α-cristobalite SiO<sub>2</sub>(101) surface with 4.9 single silanol groups per nm², band of the O-H stretch of hydrogen-bonded OH bonded to Si (the 3rd highest in wavenumber of 3 such; one mode per cell) at the reacting site after the step O-H* + Si(nPr)(OMe)3 → O-Si(nPr)(OMe)2* + MeOH, supercell cross-section 1.6 nm²; GGA-PBEsol (remark: not checked against measurements; the product may have lower forms); infrared intensity (per cell, field normal to the surface): 320 km/mol
otherwise H-passivated (110) surface of Si, band of the Si-H stretch of SiH2 bonded to Cl and Si (2 modes per cell) at the reacting site before the step SiH2Cl* → SiH* + HCl(g) (at two bonded surface atoms (Si-SiH2Cl and Si-H)), supercell cross-section 1.3 nm²; GGA-PBEsol (remark: not checked against measurements; rough, from few k-points); infrared intensity (per cell, summed over both in-plane directions): 270 km/mol
hydroxylated α-Al<sub>2</sub>O<sub>3</sub>(0001) surface with 15.3 bridging OH groups per nm², band of the O-H stretch of hydrogen-bonded OH bonded to two Al and Mo (the higher in wavenumber of 2 such; one mode per cell) at the reacting site after the step O-H* + MoOCl4 → O-MoOCl3* + HCl, supercell cross-section 1.4 nm²; rev-vdW-DF2 (remark: not checked against measurements; the product may have lower forms); infrared intensity (per cell, field normal to the surface): 5.5 km/mol
pristine m-HfO<sub>2</sub>(-111) surface, band of the rock of CH3 bonded to N (mixed with the antisymmetric N-C stretch of CH3 bonded to N; skeletal bend at Hf bonded to N and six O; the 3rd highest in wavenumber of 3 such; one mode per cell) at the reacting site after the step SiMe3(NMe2) → SiMe3* + NMe2*, supercell cross-section 1.3 nm²; GGA-PBEsol (remark: not checked against measurements; the product may have lower forms; rough, from few k-points); infrared intensity (per cell, summed over both in-plane directions): 15 km/mol